Computed values

* amorphous-phase Al2O3, θ(F) = 7.2 nm⁻², reaction Al(C2H5)3* → Al vacancy + Al(C2H5)3(g) at a top Al atom (originally bonded to 2 O and 2 F), lateral cell area of 1.11 nm²: RPBE//r²SCAN+rVV10 (remark: not checked against measurements; a state may be metastable; one patch of a glass that a learned potential made; the surface is metastable, as it has a lower form) etch product desorption energy -0.08 eV
* α-AlF3(11-20), reaction Al(PMe3)* + 3 F* → Al vacancy + AlF3(PMe3)(g) at a top Al atom (originally bonded to 5 F), lateral cell area of 1.39 nm²: r²SCAN+rVV10 (remark: not checked against measurements) etch product desorption energy 4.40 eV
* F-covered monoclinic HfO2(-111), 18.3 F atoms/nm², reaction Hf(dmae)* + 3 F* → Hf vacancy + HfF3(dmae)(g) (dmae = 2-dimethylaminoethoxide) at a top Hf atom (originally bonded to already come out onto the surface, 6.3 Å from its site, and has 6 F), rebuilt surface geometry, in-plane cell area 1.31 nm²: rev-vdW-DF2//r²SCAN+rVV10 (remark: not checked against measurements; the surface has many rebuilt forms, and lower ones may exist; the surface is metastable, as it has a lower form) etch product desorption energy 2.47 eV